We ran GFN1-xTB (tight binding) on ordered In0.5Ga0.5P0.5As0.5 (P3m1) (+1.8% [1-100]/[11-20] shear strain) and found that its energy difference ΔE with respect to the unstrained lattice is 0.656 meV per atom and its σ_shear is 0.489 GPa. When an atomically thin sheet of ordered Hf0.8Zr0.2Se2 (in-plane εxx = εyy = +1.2%) is calculated with PET-OMAD-S (machine-learned potential), the energy difference ΔE with respect to the unstrained lattice is 2.470 meV per atom and the average in-plane stress σ2D (+ tensile, − compressive) is 0.813 N/m. When rocksalt AlN (+0.8% equibiaxial strain in (111)) is calculated with PBE+D4, the energy difference ΔE with respect to the unstrained lattice is 2.381 meV per atom and the average in-plane normal stress (+ tensile, − compressive) is 5.670 GPa. When TaWCo6 (P-6m2) (ε_[11-20] = +1.2%, uniaxial) is calculated with EAM (force field), the energy difference ΔE with respect to the unstrained lattice is -2.760 meV per atom and the uniaxial stress (+ tensile, − compressive) is -3.212 GPa. We ran AM05 on B1 LiH (+2% (001) biaxial strain, out-of-plane dimension fixed) and found that its energy difference ΔE with respect to the unstrained lattice is 1.892 meV per atom and its average in-plane normal stress (+ tensile, − compressive) is 1.782 GPa. When an atomically thin sheet of PdNb2Te6 (in-plane εxx = εyy = -0.75%) is calculated with PET-OMAD-S (machine-learned potential), the energy difference ΔE with respect to the unstrained lattice is 0.781 meV per atom and the average in-plane stress σ2D (+ tensile, − compressive) is -0.433 N/m. When AgInBi (Imm2) (+1% uniaxial strain along [010]) is calculated with DFT-PBEsol (remark: doubtful), the energy difference ΔE with respect to the unstrained lattice is 0.199 meV per atom. We ran DFT-PBE on WMoO6 (P4mm) (+1.5% biaxial strain in the (001) plane) and found that its energy difference ΔE with respect to the unstrained lattice is 7.602 meV per atom and its average in-plane normal stress (+ tensile, − compressive) is 5.835 GPa. We ran MACE-MPA-0 (machine-learned potential) on ZrRuCo5Ge6 (Cmm2) (-3% equibiaxial strain in (010)) and found that its energy difference ΔE with respect to the unstrained lattice is 30.99 meV per atom and its average in-plane normal stress (+ tensile, − compressive) is -12.95 GPa. When Ru4Ge3Si (R3) (-1% biaxial strain in the (0001) plane) is calculated with PET-OMat-S+D3(BJ) (machine-learned potential), the energy difference ΔE with respect to the unstrained lattice is 3.431 meV per atom and the average in-plane normal stress (+ tensile, − compressive) is -3.989 GPa. When VW3MoC4N (Cm) (ε_[100] = +1.5%, uniaxial) is calculated with MACE-MPA-0 (machine-learned potential), the energy difference ΔE with respect to the unstrained lattice is 3.599 meV per atom and the uniaxial stress (+ tensile, − compressive) is 7.649 GPa. When calcite CaCO3 (+2.25% [1-100]/[0001] shear strain) is calculated with WC, the energy difference ΔE with respect to the unstrained lattice is 0.646 meV per atom and the σ_shear is 0.744 GPa.